Simulation summary

| crystal | space group | system | functional | remark | result |
|---|---|---|---|---|---|
| Y₂PdSn | Amm2 | on the lattice of Y2PdGe | SCAN | - | D(E) averaged from about 0.2 eV below to about 0.2 eV above EF 0.535 states/eV per atom; avg. Fermi velocity vF 3.508 10⁵ m/s |
| MgMoCu₂ | P4/mmm | - | DFT-HSE06 | - | D(E) averaged from about 0.2 eV below to about 0.2 eV above EF 0.319 states/eV per atom; avg. Fermi velocity vF 8.054 10⁵ m/s |
| WMoRhPt | Pmmm | - | DFT-r2SCAN | - | D(E) averaged from about 0.2 eV below to about 0.2 eV above EF 0.650 states/eV per atom; avg. Fermi velocity vF 4.521 10⁵ m/s; intraband plasma frequency ωp (isotropic average) 6.331 eV; direction-averaged ρλ 8.450 10⁻¹⁶ Ω m² |
| TiPt₂SSe₅ | P3m1 | - | r²SCAN+rVV10 | - | D(E) averaged from about 0.2 eV below to about 0.2 eV above EF 0.131 states/eV per atom |
| Ga₂S₂Te | R3m | - | optB86b-vdW | - | D(E) averaged from about 0.2 eV below to about 0.2 eV above EF 0.264 states/eV per atom |
| Sr₂NiCuSb₂ | P6̄m2 | +2.4% biaxial strain in the (0001) plane, other dimensions held | DFT-PBEsol | - | D(E) averaged from about 0.2 eV below to about 0.2 eV above EF 0.672 states/eV per atom; ΔE vs. the undeformed cell 15.37 meV atom⁻¹; mean in-plane stress (negative in compression) 3.832 GPa |
| TaMo5 | P2/m | -2% uniaxial strain along [100] | WC | - | D(E) averaged from about 0.2 eV below to about 0.2 eV above EF 0.508 states/eV per atom; ΔE vs. the undeformed cell 6.145 meV atom⁻¹; uniaxial normal stress (compression negative) -6.240 GPa |
| Hf3SSe2Te3 | P3m1 | -1.5% biaxial strain in the (0001) plane | MN12-SX | - | D(E) averaged from about 0.2 eV below to about 0.2 eV above EF 0.129 states/eV per atom |
| W2CoNi | Pmm2 | - | DFT (LDA) | - | D(E) averaged from about 0.2 eV below to about 0.2 eV above EF 0.692 states/eV per atom; avg. Fermi velocity vF 3.953 10⁵ m/s |
| ScRhGa | P-6m2 | - | DFT-PBEsol | - | D(E) averaged from about 0.2 eV below to about 0.2 eV above EF 0.664 states/eV per atom; avg. Fermi velocity vF 4.489 10⁵ m/s; Voigt–Reuss–Hill shear modulus 34.93 GPa; polycrystalline Young's modulus (Hill) 96.36 GPa; elastic stiffness constant C11 232.4 GPa; elastic stiffness constant C12 176.2 GPa |
| Ag₃BiTe₄ | C2/m | - | TASK | - | D(E) averaged from about 0.2 eV below to about 0.2 eV above EF 0.342 states/eV per atom |
| Ta₈MnMo | P1̄ | at 10 GPa | optB88-vdW | - | D(E) averaged from about 0.2 eV below to about 0.2 eV above EF 0.886 states/eV per atom |
| ordered ZrIn₀.₅Al₀.₅ | P4/mmm | -1% biaxial strain in the (100) plane | SCAN | - | D(E) averaged from about 0.2 eV below to about 0.2 eV above EF 0.615 states/eV per atom; avg. Fermi velocity vF 4.324 10⁵ m/s; ΔE vs. the undeformed cell 3.146 meV atom⁻¹; mean in-plane stress (negative in compression) -2.146 GPa |
| TiNb₂WN₄ | Pmm2 | - | r²SCAN+SOC | - | D(E) averaged from about 0.2 eV below to about 0.2 eV above EF 0.173 states/eV per atom |
| Mn₂CoZn | P4mm | - | mBEEF | - | D(E) averaged from about 0.2 eV below to about 0.2 eV above EF 0.787 states/eV per atom; avg. Fermi velocity vF 2.594 10⁵ m/s; spin polarization near the Fermi level -53.66 %; largest local magnetic moment (spin contribution) 3.950 μ_B |
| ordered Sn₀.₂₅Si₀.₂₅Ge₀.₅ | Pm | +2% uniaxial strain along [010], other dimensions held | DFT-r2SCAN | - | D(E) averaged from about 0.2 eV below to about 0.2 eV above EF 0.025 states/eV per atom; ΔE vs. the undeformed cell 3.922 meV atom⁻¹; uniaxial normal stress (compression negative) 2.439 GPa |
| V3PtGeSi3 | P4mm | - | AM05 | - | D(E) averaged from about 0.2 eV below to about 0.2 eV above EF 0.785 states/eV per atom |
| ZrNbB₄ | Immm | - | DFT-PBEsol | - | D(E) averaged from about 0.2 eV below to about 0.2 eV above EF 0.248 states/eV per atom; Voigt–Reuss–Hill shear modulus 233.0 GPa; polycrystalline Young's modulus (Hill) 545.1 GPa; intraband plasma frequency ωp (isotropic average) 6.692 eV; direction-averaged ρλ 9.305 10⁻¹⁶ Ω m²; VRH Poisson's ratio 0.170 |
| Ti₂Mo₂Pt | I4/mmm | - | DFT-HSE06 | - | D(E) averaged from about 0.2 eV below to about 0.2 eV above EF 0.344 states/eV per atom |
| PdNi₂Al₃ | P4/mmm | - | r²SCAN+rVV10 | - | D(E) averaged from about 0.2 eV below to about 0.2 eV above EF 0.373 states/eV per atom |
| Hf₂Mo | I4/mmm | on the lattice of Ti2Mo | r²SCAN+rVV10 | - | D(E) averaged from about 0.2 eV below to about 0.2 eV above EF 1.210 states/eV per atom; avg. Fermi velocity vF 3.936 10⁵ m/s |
| Sc₂ZrIn | Pmm2 | - | DFT-PBEsol | - | D(E) averaged from about 0.2 eV below to about 0.2 eV above EF 0.949 states/eV per atom; avg. Fermi velocity vF 2.314 10⁵ m/s; Voigt–Reuss–Hill shear modulus 41.53 GPa; polycrystalline Young's modulus (Hill) 105.5 GPa; intraband plasma frequency ωp (isotropic average) 2.833 eV; direction-averaged ρλ 19.84 10⁻¹⁶ Ω m² |
| HfTiSe₂Te₂ | P3m1 | +1% biaxial strain in the (0001) plane | rVV10 | - | D(E) averaged from about 0.2 eV below to about 0.2 eV above EF 0.358 states/eV per atom; ΔE vs. the undeformed cell 1.401 meV atom⁻¹; mean in-plane stress (negative in compression) 0.874 GPa |
| WRuIr2 | P4/mmm | on the lattice of WRuNi2 | HISS | - | D(E) averaged from about 0.2 eV below to about 0.2 eV above EF 0.244 states/eV per atom; avg. Fermi velocity vF 8.745 10⁵ m/s |
| RuRh | Pmma | - | DFT-r2SCAN | - | D(E) averaged from about 0.2 eV below to about 0.2 eV above EF 1.099 states/eV per atom; avg. Fermi velocity vF 4.195 10⁵ m/s; intraband plasma frequency ωp (isotropic average) 7.489 eV; direction-averaged ρλ 4.856 10⁻¹⁶ Ω m² |
| CuSiAsTe | R3m | - | DFT-HSE06 | - | D(E) averaged from about 0.2 eV below to about 0.2 eV above EF 0.155 states/eV per atom; avg. Fermi velocity vF 4.128 10⁵ m/s |
| CdSn₂As₂ | R3̄m | - | optB86b-vdW | - | D(E) averaged from about 0.2 eV below to about 0.2 eV above EF 0.291 states/eV per atom |
| FeCo₂Pb | Fm3̄m | on the lattice of FeCo2Ge | DFT-r2SCAN | - | D(E) averaged from about 0.2 eV below to about 0.2 eV above EF 0.625 states/eV per atom; avg. Fermi velocity vF 3.240 10⁵ m/s; spin polarization near the Fermi level -58.25 %; largest local magnetic moment (spin contribution) 3.090 μ_B |
| Be5Zr | P6/mmm | - | MS2 | - | D(E) averaged from about 0.2 eV below to about 0.2 eV above EF 0.271 states/eV per atom |
| Rh₂FeAl | P4/mmm | - | DFT-r2SCAN | - | D(E) averaged from about 0.2 eV below to about 0.2 eV above EF 0.443 states/eV per atom; avg. Fermi velocity vF 3.164 10⁵ m/s; spin polarization near the Fermi level -59.71 %; largest local magnetic moment (spin contribution) 3.402 μ_B |
| Mo₅Al | Cmmm | - | DFT-HSE06 | - | D(E) averaged from about 0.2 eV below to about 0.2 eV above EF 0.771 states/eV per atom |
| Ni₂AuGa | P4/mmm | - | DFT-r2SCAN | doubtful: the average over energy may be far from the value at the Fermi level itself, and can even change the other way | D(E) averaged from about 0.2 eV below to about 0.2 eV above EF 0.477 states/eV per atom |